DFT results

At the PET-OMAD-S (machine-learned potential) level, a nanosheet of InS₂SiTe (remark: doubtful: the cell and its end members may not have kept one structure) shows an E_mix (reference: InSiTe₃ and InSiS₃ sheets of the same type) of 10.85 meV per atom. According to DFT-PBEsol, a nanosheet of In₂S₅Si₂Te (remark: doubtful: the cell and its end members may not have kept one structure) has an E_mix (reference: InSiTe₃ and InSiS₃ sheets of the same type) of 12.09 meV per atom. According to PET-OMAD-S (machine-learned potential), a nanosheet of In₂SSi₂Te₅ (remark: doubtful: the cell and its end members may not have kept one structure) has an E_mix (reference: InSiTe₃ and InSiS₃ sheets of the same type) of 9.389 meV per atom.